Computed values

Crystal, System, Method, Remark, "Infrared intensity I_⊥ (per cell, field perpendicular to the surface plane) [km/mol]"
otherwise hydrogen-saturated 2×1 silicon (001) surface, "band of the rock of SiH3 bonded to Ge (2 modes per cell) at the reacting site after the step SiH3Cl(g) → SiH3* + Cl* (at the two atoms of one dimer (bare Ge and bare Ge)), 2.4 nm² cell", PBEsol, not checked against measurements; the product may have lower forms, 0.9
a-SiO2 with 4.1 surface OH sites per nm², "band of the bend of OH bonded to Si (mixed with the antisymmetric Si-O stretch of O bonded to two Si; the 2nd highest in wavenumber of 3 such; one mode per cell) at the reacting site before the step O-H* + O-SiMe2(NMe2)* → (O)2SiMe2* + HNMe2 (earlier: SiMe2(NMe2)2 binds at O-H and loses NMe2 as HNMe2), 1.5 nm² cell", r2SCAN+rVV10, "not checked against measurements; one small patch, and a learned potential made the glass", 140
β-Si3N4(0001) with surface densities of 6.0 nm⁻² for NH2 and 6.0 nm⁻² for NH, "band of the N-H stretch of hydrogen-bonded NH bonded to two Si (the higher in wavenumber of 2 such; one mode per cell) at the reacting site after the step N-H* + Si(nPr)Cl3 → N-Si(nPr)Cl2* + HCl, 1.5 nm² cell", PBEsol, not checked against measurements; the product may have lower forms, 28
a-Al2O3 with an areal F density of 7.2 atoms nm⁻², "band of the Al-F stretch of F bonded to Al (the lower in wavenumber of 2 such; 2 modes per cell), 1.1 nm² cell", rev-vdW-DF2, "not checked against measurements; one small patch, and a learned potential made the glass", 40